r2SCAN predicts that Au₄GaSn (Cmc2₁, #36) has an E_form of -0.07 eV atom⁻¹.

r2SCAN gives SrRh₂Ga₃ (Cmcm, #63) an imaginary part of the interband dielectric function at 3 eV of 6.6 and an imaginary part of the interband dielectric function at 5 eV of 6.1.

r2SCAN predicts that Ba₂AuAl₄Si₃ (P4̄m2, #115) has an unscreened Drude plasma frequency ħω_p of 3.52 eV, a minimum Drude plasma frequency over polarization directions of 1.41 eV, a lowest bulk plasmon energy of 12.58 eV, a −ε_1/ε_2 at 633 nm of 0.03, an α_s (opaque sample) of 41 % and a fraction of daylight transmitted by a 10-nm-thick film of 23 %.

r2SCAN gives BaTiSeS₂ (C222₁, #20) an E_form of -1.88 eV atom⁻¹.

r2SCAN+U predicts that Ce7O12 (R-3) has an ε_1 at 633 nm of 4.9 and a dielectric loss factor ε″ at 633 nm wavelength of 0.17.

r2SCAN predicts that Ti₂MoCo₆Ni₃ (R3m, #160) has an electric field gradient V_zz at Mo of -0.58 ×10²¹ V/m², an EFG asymmetry (Mo) of 0.00, a magnitude of e²qQ/h at the Mo site of 0.306 MHz, a frequency of the uppermost Mo NQR line of 0.092 MHz, an electric field gradient V_zz at Ni of -2.21 ×10²¹ V/m² and an EFG asymmetry (Ni) of 0.40.

r2SCAN gives Sr₂CaNbO₆ (P2₁/c, #14) a (ρλ)_max (worst transport axis) of 148 ×10⁻¹⁶ Ω m² and a degree of transport spin polarisation of -100 %.

r2SCAN+SOC gives W(BO₃)₂ (C2/m, #12) a valence-band spin splitting of 0.00 meV, a valence-band spin-splitting coefficient α of 0.00 eV Å, a conduction-band spin splitting of 0.00 meV and a conduction-band spin-splitting coefficient α of 0.00 eV Å.